{"formula": "L10 AuCu", "sg": "P4/mmm", "case": "-1% biaxial strain in the (001) plane", "xc": "PBEsol", "(001) out-of-plane strain [%]": 1.502}
{"formula": "Ag1 Co1", "sg": "Cmmm, no. 65", "xc": "LDA", "magnetic moment per atom [μB per atom]": 0.90}